1. C15 LaFe2 [Fd-3m]: HSE06 density of states within about 0.4 eV of the Fermi level 0.582 states/eV per atom, spin polarisation near the Fermi level -34.72 %, largest spin moment on one atom 3.131 μB
2. HfZrAsP [R3m], neutral P interstitial, 28-atom cell: PBEsol density of states within about 0.4 eV of the Fermi level 0.359 states/eV per atom
3. Ta4Nb5Rh [P4/mmm]: PET-MAD-S 1.6 (machine-learned potential) shear modulus (Hill average) 37.77 GPa, Young's modulus (Hill average) 103.9 GPa, elastic constant C11 179.2 GPa, elastic constant C12 134.9 GPa, elastic constant C13 110.3 GPa, elastic constant C33 182.4 GPa
4. LaNb2Al4 [I4/mmm], (100) surface, 3.5 Å film: HSE06 calculated band gap 0.00 eV
5. Ti$_4$W [P2$_1$/m]: PBEsol elastic Debye temperature 266.5 K
6. Cs2SnBr2Cl4 [I4/mmm]: HSE06 (remark: doubtful) calculated widest gap near the Fermi level 3.282 eV
7. CoPt2Ni [Pmm2], (110) surface, 8.6 Å film: rev-vdW-DF2 work function 5.60 eV
8. Ni$_9$Sb$_2$Zn [P4/mmm], Sn dopant on a Zn site (SnZn), 1/4 substitution: r²SCAN substitution energy 0.14 eV
9. Se$_6$TaZr$_2$ [C2/m], sheet, 1 monolayer: rVV10 cleavage energy 0.39 J/m2
10. MgBi2O6 [P42/mnm], Ta substituting for Bi, 1 in 8: r²SCAN substitution energy -7.57 eV
11. strontium hafnate [R$\bar{3}$], neutral interstitial Li atom ($\mathrm{Li_{i}}$), supercell size: 30 atoms: DD-RSH-CAM (remark: doubtful: the moment doesn't fit the electron count, so bands are partly filled on this k-mesh) calculated widest gap near the Fermi level 5.361 eV, calculated gap between filled and empty levels 0.000 eV, net spin moment of the cell 0.778 μB, largest spin moment on one atom 0.029 μB; vs expt.: undoped SrHfO3 (cubic perovskite, Pm-3m): band gap 6.1 eV
12. ordered Mg$_{0.5}$Zn$_{0.5}$S [P3m1], (11$\bar{2}$0) slab, 7.8 Å slab: mBEEF (remark: doubtful: it includes the strain energy of another functional's geometry) surface energy 0.49 J/m2